crystal, symmetry, case, theory, result, experimental value
CaZn2, Imma, -, r2SCAN meta-GGA, E_form -0.3 eV/atom, formation enthalpy = -0.325 eV/atom (298 K)
NY₃Zn, Pnma, (100) facet, r2SCAN meta-GGA, surface energy γ 1.4 J/m^2, -
MgMnTi2O6, R3, -, r2SCAN with spin-orbit coupling in second variation, r2SCAN m_orb at the site with the largest local moment -0.002 Bohr magnetons, -
(C₄H₆O₄)(CH₄ON₂), C2/c, -, HSE06 hybrid DFT, calculated band gap 6.6 eV, -
LuO₃V perovskite, -, -, HSE06 hybrid DFT, density ρ 8.32 g/cm3; ΔE vs. competing phases -10 meV/atom, -
6H-BaO₃Tc, -, spin polarization neglected, r2SCAN meta-GGA, cell volume per atom 13 Å3/atom, -
AgCdInS₃, Cm, (010) facet, r2SCAN+rVV10, ionisation energy 6.1 eV, -
Ba₂CaO₈P₂, C2/m, -, HSE06 hybrid DFT, calculated band gap 5.5 eV, -
C₄Hf₄Mo, I4/m, -, r2SCAN meta-GGA, K_0 220 GPa, -
O₇Ru₂Sr₂, Fd3̄m, -, "PBEsol+DMFT at 600 K, paramagnetic", "largest instantaneous local magnetic moment along one axis from DMFT 2.53 Bohr magnetons; largest dynamically screened local magnetic moment along a single axis in the paramagnetic phase (DMFT) 2.15 Bohr magnetons; E_g (DMFT, paramagnetic) 0.0 eV", -
Sr6BiAl(BO3)6, R-3, (3-2-12) surface, r2SCAN meta-GGA, surface energy γ 0.9 J/m^2, -
Zr2Fe3Si, P63/mmc, (10-12) surface, r2SCAN meta-GGA, surface energy γ 2.4 J/m^2, -
AgF₂Na, R3̄m, -, r2SCAN meta-GGA, magnetic moment per atom 0.0 μB/atom, -
Cd₆MnO₈, Fm3̄m, -, HSE06 hybrid DFT, maximum local magnetic moment 2.74 Bohr magnetons; magnetisation μ_0M 0.00 T; energy of the lowest non-ferromagnetic order relative to the ferromagnetic state -3 meV per magnetic atom, -
dinickel boride (Ni₂B), I4/mcm, "(101) facet, spin polarization neglected", r2SCAN meta-GGA, surface energy γ 2.5 J/m^2, -
BaCu₂O₁₀PtSr₂Y₂, Cm, -, r2SCAN+U, modulus of elasticity in shear 52 GPa; E 135 GPa, -